| compound | symmetry | system | theory | remark | result |
|---|---|---|---|---|---|
| IrNiGeSi (010) | Pmc2_1, orthorhombic | d_slab = 11.8 Å | GGA-PBEsol | doubtful | density of states within about 0.2 eV of the Fermi energy 0.338 states/eV per atom |
| CrB | - | film, in (001) orientation,, roughly 7 Å in thickness, outermost Cr sites occupied by V | GGA-PBE | - | density of states within about 0.2 eV of the Fermi energy 0.800 states/eV per atom |
| NiCuAl3 (11-20) | P3m1, trigonal | d_slab = 4.1 Å | GGA-PBE | - | density of states within about 0.2 eV of the Fermi energy 0.480 states/eV per atom |
| FeCo2 | - | film, in (0001) orientation,, approx. thickness: 12 Å, orientation: {111} (parent cubic basis), substitution: Pd for outermost Co | GGA-PBE | doubtful | density of states within about 0.2 eV of the Fermi energy 0.830 states/eV per atom; DOS spin polarization near E_F -54.71 % |
| MnAuZn2 | P4/mmm, tetragonal | - | GGA-PBEsol | - | density of states within about 0.2 eV of the Fermi energy 0.446 states/eV per atom; average v_F 5.467 10⁵ m/s; DOS spin polarization near E_F -36.77 %; VRH shear modulus G 45.82 GPa; Hill-averaged Young's modulus 123.7 GPa; stiffness matrix element C11 227.4 GPa |
| AgIn | - | film, in (100) orientation,, film thickness ca. 12 Å, Miller indices {101} in the underlying tetragonal lattice, Sn substitution at the outermost In positions | LDA (VWN) | doubtful | density of states within about 0.2 eV of the Fermi energy 0.424 states/eV per atom |
| Pd5PtGe3 (010) | Amm2, orthorhombic | d_slab = 5.8 Å | GGA-PBEsol | - | density of states within about 0.2 eV of the Fermi energy 0.322 states/eV per atom |
| Nb | - | (111) film, about 10 Å thick, with Ti for the outermost Nb | GGA-PBE | - | density of states within about 0.2 eV of the Fermi energy 1.523 states/eV per atom |
| Hf2Pd | I4/mmm, tetragonal | - | GGA-PBEsol | doubtful: the run may have ended in a false, metastable or unconverged electronic or spin state | density of states within about 0.2 eV of the Fermi energy 1.611 states/eV per atom; average v_F 2.516 10⁵ m/s |
| hcp Co | P63/mmc | (10-10) surface, 8.5 Å film | GGA-PBEsol | - | density of states within about 0.2 eV of the Fermi energy 0.929 states/eV per atom; DOS spin polarization near E_F -65.80 %; largest atomic spin magnetic moment 1.823 Bohr magnetons |
| ZrN | P6_3/mmc, hexagonal | - | rVV10 | - | density of states within about 0.2 eV of the Fermi energy 0.262 states/eV per atom; average v_F 4.647 10⁵ m/s |
| CoCuGa3 | P3m1, trigonal | - | GGA-PBE | - | density of states within about 0.2 eV of the Fermi energy 0.303 states/eV per atom |
| BaPb3 | R-3m | (0001) surface, 14.2 Å film | GGA-PBE | - | density of states within about 0.2 eV of the Fermi energy 0.444 states/eV per atom |
| θ-TaN (11-20) | P-6m2, hexagonal | d_slab = 7.3 Å | GGA-PBE | - | density of states within about 0.2 eV of the Fermi energy 0.536 states/eV per atom |
| Ta2Nb3CN4 (110) | I4/mmm, tetragonal | d_slab = 6.6 Å | r²SCAN | - | density of states within about 0.2 eV of the Fermi energy 0.558 states/eV per atom |
| TaMoS2Se2 | Cm | - | MS2 | - | density of states within about 0.2 eV of the Fermi energy 0.468 states/eV per atom |
| AgPAsI (110) | Pmm2, orthorhombic | d_slab = 11.0 Å | DFT-LDA | doubtful: the cells may differ in a second way, such as a distortion that only some of them made, so their differences needn't come from the stated change | density of states within about 0.2 eV of the Fermi energy 0.186 states/eV per atom |
| SnCuO2 | P4mm, tetragonal | - | PBE+D3 | - | density of states within about 0.2 eV of the Fermi energy 0.412 states/eV per atom; average v_F 3.561 10⁵ m/s |
| NbW2SiGe5 | Cm | (010) surface, 7.0 Å film | GGA-PBE | - | density of states within about 0.2 eV of the Fermi energy 0.722 states/eV per atom |
| CoCu (11-20) | R-3m, rhombohedral | d_slab = 6.2 Å | AM05 | - | density of states within about 0.2 eV of the Fermi energy 0.994 states/eV per atom; DOS spin polarization near E_F -71.68 %; largest atomic spin magnetic moment 1.843 Bohr magnetons |
| Sn2Si2Ge3C (010) | Cm, monoclinic | d_slab = 3.9 Å | GGA-PBE | doubtful | density of states within about 0.2 eV of the Fermi energy 0.455 states/eV per atom |
| CrFe2 (001) | Fmmm, orthorhombic | d_slab = 17.8 Å | GGA-PBE | not the ground state | density of states within about 0.2 eV of the Fermi energy 1.009 states/eV per atom; DOS spin polarization near E_F 22.72 %; largest atomic spin magnetic moment 2.153 Bohr magnetons |
| HfSnS2Se2 | C2/m, monoclinic | 2D form, 1 monolayer | PBE+D3(BJ) | - | density of states within about 0.2 eV of the Fermi energy 0.156 states/eV per atom |
| AgCuAl2 (110) | P4mm, tetragonal | d_slab = 9.9 Å | r²SCAN | - | density of states within about 0.2 eV of the Fermi energy 0.411 states/eV per atom |
| ordered W0.5Mo0.5Te2 | Pm, monoclinic | 2D form, 2-layer | DFT-LDA | - | density of states within about 0.2 eV of the Fermi energy 0.233 states/eV per atom |
| PtZnAl4 | - | film, in (100) orientation,, with a thickness of about 9 Å | GGA-PBE | - | density of states within about 0.2 eV of the Fermi energy 0.395 states/eV per atom |
| MoAs2 | I4/mmm | - | RPBE | - | density of states within about 0.2 eV of the Fermi energy 0.672 states/eV per atom; average v_F 5.607 10⁵ m/s |
| NiAl | - | (110) film, about 12 Å thick, with Pt for the outermost Al | r²SCAN | - | density of states within about 0.2 eV of the Fermi energy 0.581 states/eV per atom |
| NbC | F-43m | (110) surface, 13.7 Å film | revPBE | - | density of states within about 0.2 eV of the Fermi energy 0.464 states/eV per atom |
| B19 MoIr | Pmma | (100) surface, 8.9 Å film | GGA-PBE | - | density of states within about 0.2 eV of the Fermi energy 0.861 states/eV per atom |
| Mg2Hg (100) | Pnma, orthorhombic | d_slab = 6.1 Å | r²SCAN | - | density of states within about 0.2 eV of the Fermi energy 0.367 states/eV per atom |
| rock-salt TiN (001) | - | d_slab = 4.2 Å | RPBE | - | density of states within about 0.2 eV of the Fermi energy 0.495 states/eV per atom |